At the r²SCAN+rVV10 level, initially bare α-quartz SiO2(0001), closed by siloxane bridges, after replacing 7.0 O per nm² by 2 Cl each (1.44 nm² cell) (remark: a rebuilt layer, which a real surface needn't reach) shows a number of severed backbonds in the slab cell of 11.
According to DD-RSH-CAM, H on Ge's site in zinc-blende GeSi (F-43m) has a d_NN(H–Si) at q = +1 of 1.49 Å, a Δr(H) from the lattice site, q = +1 of 0.97 Å, a d_NN(H–Si) at q = 0 of 1.50 Å, a Δr(H) from the lattice site, q = 0 of 0.98 Å, a d_NN(H–Si) at q = -1 of 1.54 Å and a Δr(H) from the lattice site, q = -1 of 1.07 Å.
At the r²SCAN+rVV10 level, Ag3 cluster adsorbed on the clean (-111) surface of monoclinic HfO2 (lowest form found, unreacted with the surface) (remark: this method missed its lab check) shows a binding energy per atom relative to isolated adatoms (positive = bound) of 0.82 eV, a single-atom removal energy, referenced to an isolated adatom on the surface of 0.76 eV, an energy per metal atom referenced to the bulk phase of the metal of 1.37 eV and a cohesive energy per atom of the adsorbed cluster, including its bonding to the surface, vs. free atoms (positive = bound) of 1.80 eV.
At the r²SCAN level, an O atom (bonded to 2 In, 1 Ga and 1 Zn at 1.88 to 2.58 Å) in amorphous In-Ga-Zn oxide (In:Ga:Zn = 3:2:1) (defect-free, quenched sample 1) (remark: such values missed their lab check; a learned potential made the glass; the sign means little, as η is near 1) shows a NQCC C_Q for ¹⁷O of 2.56 MHz and an EFG tensor asymmetry of 1.
At the DD-PBE0 level, one added water molecule (whole or as two hydroxyls) in amorphous In-Zn oxide (In:Zn = 1:3) (mean over sites beside voids) (remark: a learned potential made the glass; not checked against measurements, and a related check on crystals missed; the sites that gave a value needn't be typical) shows an energy difference ΔE (two hydroxyls minus intact molecule) of -0.43 eV.
According to r²SCAN, β-Ga2O3 (C2/m) with La on 8.33% of the Ga sites (3.2×10²¹ cm⁻³) (periodic array of neutral dopants, site beside 6 O, at the undoped r2SCAN lattice) (remark: not checked against measurements) has a mean normal strain (ε_xx + ε_yy + ε_zz)/3 on freeing the cell of 1.850 %, a lattice strain along a if the cell were freed of 1.238 %, a lattice strain along b if the cell were freed of 2.880 %, a lattice strain normal to a and b if the cell were freed of 1.432 %, a dopant lattice expansion coefficient β = (Δa/a)/N of 5.83 Å3 and a computed bandgap variation arising from impurity-induced lattice strain alone of -0.445 eV.
According to r²SCAN-D4//ωB97X-D3(BJ), the gas-phase dissociative ionization e⁻ + Zr(MeCp)(OMe) → Zr(OMe) + MeCp⁺ + 2 e⁻ (remark: not checked against measurements; a ground state's spin is unsure) has a thermochemical threshold E_th(0 K) of 12.32 eV.
At the rev-vdW-DF2//r²SCAN+rVV10 level, the reaction Ru(tmm)(CO)3 → Ru(tmm)(CO)2* + CO* (Ru(tmm)(CO)3 = tricarbonyl(trimethylenemethane)ruthenium) at a full inhibitor layer of butylamine (bound by BuNH2 → C4H10N* + ½ H2; 2.5 per nm²) on Ru (0001), bare (1.57 nm² cell) (remark: not checked against measurements; the inhibitors move aside, over an unknown barrier) shows a ΔE_r for forming the adsorbed products from the non-interacting reactants of -2.91 eV.
At the a mean-field microkinetic model on r²SCAN+rVV10//rev-vdW-DF2 (worse than guessing on published processes) level, thermal ALD of Rh on Rh(111) from Rh(acac)3, then AlH3(N(CH3)3) (doses: 10 Pa for 2 s then 100 Pa for 10 s, with 5 s purges, acac: acetylacetonate) (remark: this model missed its lab check; the model has no sink for the precursor's carbon, so any that stays limits growth; the slab's lower magnetic state isn't used; the cycles deposit an excess of the co-reactant's metal, with solid AlN favoured; the co-reactant alone keeps depositing its own metal) shows a net Rh loading per cycle at T = 200 °C of 0.00 atoms/nm².
At the RPBE//rev-vdW-DF2 level, the reaction Rh(Cp)* → Rh* + (Cp)* on Al/Rh-terminated RhAl(110) (remark: a much lower path may exist; DFT didn't follow the whole path) shows a forward barrier E_a,fwd, referenced to the adsorbed reactant of 2.24 eV.
At the HSE06 level, B2 nickel monoaluminide (No. 221) (remark: not checked against measurements) shows a total Fermi surface area, summed over both spins of 42.1 Å⁻², a v_F (Fermi-surface average) of 10.5 ×10⁵ m/s and a DOS at E_F of 0.295 states/(eV atom).
At the r²SCAN + Boltzmann transport with a constant relaxation time level, W2OsB2 (No. 58) (r2SCAN structure, axes c < a < b) (remark: this method missed its lab check on Hall coefficients for a constant mean free path; the mean Hall coefficient's sign depends on the scattering that is assumed) shows an ordinary low-field Hall coefficient R_H for B ∥ a at 295 K (negative for electrons) of -0.708 ×10⁻¹⁰ m³/C, an ordinary R_H at 295 K (H ∥ b, low-field limit, negative if electron-like) of -0.752 ×10⁻¹⁰ m³/C, a weak-field ordinary Hall constant at 295 K for a c-axis field (positive if hole-like) of -0.563 ×10⁻¹⁰ m³/C and an orientationally averaged weak-field ordinary Hall coefficient at 295 K of -0.674 ×10⁻¹⁰ m³/C.
At the r²SCAN level, As on the Ga site in β-gallium oxide (charge 0, on the Ga site with 6 O at 1.94 to 2.07 Å, atom: O with 3 Ga at 1.84 to 1.97 Å and 1 As at 2.38 Å, 2.4 Å from the defect) shows a ground-state partial charge on oxygen from Bader analysis of -1.29 e and a Bader charge difference Δq of O (defective minus pristine crystal) of 0.02 e.
According to ωB97X-D3(BJ), the transition state of the gas-phase ligand exchange Ru(C2H5)Cp(CO)2 + BH3 → RuHCp(CO)2 + BH2CH2CH3 (singlet path) has a bond-breaking Ru···C distance of 2.70 Å, a MBO of the breaking Ru–C bond of 0.21, a bond-breaking B···H distance of 1.24 Å, a MBO of the breaking B–H bond of 0.92, an interatomic distance R(Ru-H) of the incipient bond of 2.64 Å and a Mayer bond order of the forming Ru-H bond of 0.05.
At the TASK on r²SCAN geometries level, InGaZnO4 (R3m) containing 1.4×10²¹ cm⁻³ of Ti_In defects (11.1% of In sites) (crystal with Ga and Zn in separate layers, periodic array of neutral dopants, at the undoped r2SCAN lattice, no spin-orbit coupling) (remark: not checked against measurements; dopant states pin the Fermi level, so the carrier count is an estimate) shows a total spin moment per impurity of 0.91 μ_B, a magnetic moment of the titanium atom of 0.81 μ_B and a magnetization on the sites adjacent to Ti of -0.09 μ_B.
According to transition-state theory on r²SCAN+rVV10, the reaction [C2H2N3]* + Ru(EtCp)2 → EtCp* + [C2H2N3]Ru(EtCp)* (Ru(EtCp)2 = bis(ethylcyclopentadienyl)ruthenium) at a full inhibitor layer of 1,2,4-triazole (bound by triazole → C2H2N3* + ½ H2; 5.6 per nm²), less one molecule per cell, on clean TiN(100) surface (1.78 nm² cell, gas at 10 Pa) (remark: not checked against measurements; a lower path may exist; from a constrained structure, not a true saddle; the final products' energy is unknown; with estimated vibrations) has a common logarithm of the net per-site reaction rate in s⁻¹ at 150 °C, competition from other reactions ignored of -56.2, a common logarithm of the net per-site reaction rate in s⁻¹ at 250 °C, competition from other reactions ignored of -45.7 and a common logarithm of the net per-site reaction rate in s⁻¹ at 350 °C, competition from other reactions ignored of -38.4.
According to transition-state theory on optB88-vdW//r²SCAN+rVV10, the reaction O-H* + HfCl4 → O-HfCl3* + HCl on amorphous Al2O3 with 7.2 OH per nm² (1.11 nm² cell, gas at 10 Pa) (remark: r2SCAN+rVV10 missed its lab check on sticking probabilities; includes a surface proton's move; one patch of a glass that a learned potential made; other bonds change too; the saddle may be that of another motion; the slab has a lower form) has an Arrhenius activation energy of the surface reaction starting from the adsorbed state at 250 °C of 0.77 eV and a log10 of the first-order rate constant for reaction of the adsorbed species, in s⁻¹, at 250 °C of 6.9.
At the scalar-relativistic Hartree-Fock level, a single gas-phase pair of neutral Nb and La atoms (lowest electronic state found, relative to the separate atoms) (remark: not checked against measurements) shows an interaction energy at a separation of 0.35 Å of 8724.3 eV, an interaction energy at a separation of 0.4 Å of 6005.1 eV, an interaction energy at a separation of 0.45 Å of 4322.9 eV, an interaction energy at a separation of 0.5 Å of 3205.5 eV, an interaction energy at a separation of 0.6 Å of 1832.1 eV and an interaction energy at a separation of 0.7 Å of 1062.5 eV.
According to ωB97X-D3(BJ), gaseous AlH2(NEtMe)⁻ (doublet, anion of: (ethylmethylamido)dihydridoaluminium) (remark: the ion is at best metastable) has a zero-point energy correction of 3.315 eV.
According to PBEsol, the band of the Ge-O stretch of OH bonded to Ge (one mode per cell) at the reacting site after the step O-H* + Hf(NMe2)4 → O-Hf(NMe2)3* + HNMe2 on 2×1-reconstructed (100) face of germanium with each row consisting of identically oriented OH–Ge–Ge–H dimers (1.3 nm² cell) (remark: not checked against measurements; the product may have lower forms) has an infrared intensity per cell for polarization perpendicular to the surface of 11 km/mol.
At the B2GP-PLYP-D3(BJ)//ωB97X-D3(BJ) level, the gas-phase dissociative ionization e⁻ + SeO(OH)2 → SeO(OH)⁺ + OH + 2 e⁻ (remark: not checked against measurements) shows a thermochemical threshold E_th(0 K) of 11.73 eV.
According to PBEsol + Boltzmann transport, fcc Cu(111) roughened by a two-layer-high mound of about one monolayer of its own atoms (89 Å² surface cell) (remark: the same calculation in r2SCAN missed its lab check) has a 1 - p (0 for a specular surface) of 0.821 and a thickness-normalised excess resistivity Δρ·d for one surface of a thick film of 9.48 μΩ cm nm.
According to RPBE//rev-vdW-DF2, the decomposition of adsorbed Mo(NH)Br4 to adsorbed MoBr4 and NH over the Mo/N-terminated (001) surface of β-Mo2N (remark: further bonds break past the saddle) has a forward barrier E_a,fwd, referenced to the adsorbed reactant of 1.31 eV.
According to LDA, wz-GaN with a cation-site La concentration of 33.3% ((0001) film at -1% biaxial strain, one quasi-random Ga32La16N48 cell, single domain) (remark: not checked against measurements) has a stiffness tensor element c11 of 184 GPa, a stiffness tensor element c12 of 105 GPa, a stiffness tensor element c13 of 102 GPa, a stiffness tensor element c33 of 230 GPa and a stiffness tensor element c44 of 36 GPa.
At the RPBE level, O in an interstitial site at the commensurate Al3Sc(111)/TaN(0001) interface, TaN in the WC-type structure with Ta termination (one solute atom per 0.87 nm², matched at 1:4 surface cells, rotated by 0°, TaN strained by -1.6% and -1.6%) (remark: the same calculation in r2SCAN missed its lab check; an idealized interface, with no sites tried inside the TaN; the conductor would break within itself first) shows a Rice-Wang change in cleavage work per impurity atom (negative when embrittling), impurity left on the Al3Sc side of the cleaved interface of -1.48 eV.
According to HSE06 ΔSCF on r²SCAN+rVV10 geometries, a surface N atom (bonded to 2 H and Ga; accepting 2 H bonds from N, donating an H bond to N; level with the surface's top heavy atom; one of 6 alike) of GaN(10-10) with 1 ML of NH2 on Ga and 1 ML of H on N (1 ML = one per top-layer atom of that element) (remark: its lab check passed, but had no case like this) has an E_B(N 1s) (E_vac = 0, calibrated to one experimental line) of 402.01 eV and a N 1s binding energy shift relative to the substrate peak of 0.83 eV.
According to PBEsol, Ca-Zr co-doped wurtzite GaN with 16.7% Ca and 16.7% Zr on the cation sites (stress-free, one quasi-random Ga32Ca8Zr8N48 cell, uniform polarization reversal through the layered hexagonal structure) (remark: the same calculation in r2SCAN+rVV10 missed its lab check; real films switch at far lower fields) has a forward intrinsic coercive field (maximum-slope estimate from the switching path) of 19.8 MV/cm and a backward-switching intrinsic E_c, from the steepest gradient of the energy–polarization path of 20.1 MV/cm.
According to r²SCAN-D4//ωB97X-D3(BJ), the gas-phase EI fragmentation pathway GeH2(CF3) + e⁻ → GeH(CF3) + H⁺ + 2e⁻ (remark: not checked against measurements) has a thermochemical threshold E_th(0 K) of 16.08 eV.
According to r²SCAN+rVV10, a shorted capacitor of wurtzite Al0.67Sc0.33N (0001) between Si-ended CoSi2(111) electrodes (8 cation planes thick, ordered alloy with zigzag chains of the rarer cation, fluorite-type CoSi2 strained to fit the film, abrupt single-domain model, at the interface that the polarization points toward) (remark: not checked against measurements; an electrode reconstructed) has an interface distance d from the film's terminal cations to the electrode's first atomic layer of 2.37 Å, an electrode rumpling (first atomic layer) of 0.21 Å, an areal charge density σ of the nearer electrode half from Bader analysis of -4.50 e/nm², an average net charge on the film's outermost nitrogen atoms from Bader analysis of -2.22 e and a maximum protrusion of film nitrogen beyond the film's outermost cations of -0.50 Å.
According to LAK + Landauer transport, C substituting for Si at the Σ5 (310)[001] symmetric tilt grain boundary in fluorite CoSi2 (1.12 solute atoms per nm²) (remark: the same calculation in r2SCAN missed its lab check on pure metals' clean boundaries; a lower structure may exist; may not be converged) has a change in specific resistance relative to the clean grain boundary of 0.51 fΩ m², a RA of 2.99 fΩ m², an average reflection probability R of 70.1 % and a Landauer conductance per unit cross-sectional area of 0.2349 ×10¹⁵ S/m².
According to optB86b-vdW, a bilayer of α-In2Se3-type In2S3 (fourfold side down) in AbBcA BcCaB stacking (sites lettered from the bottom, anions in capitals) (remark: not checked against measurements; rough, as the gap is nearly or fully closed; a layer's own planes slip at some shifts, so it may keep its form only by symmetry; sensitive to the choice of valence shells) has an interlayer separation measured between the facing planes of atoms of 2.878 Å.
According to r²SCAN-D4//ωB97X-D3(BJ), the gas-phase ion-pair formation e⁻ + SnCl3(OPh) → SnCl2(OPh)⁺ (rearranged) + Cl⁻ + e⁻ (remark: not checked against measurements) has a thermochemical threshold E_th(0 K) of 7.36 eV.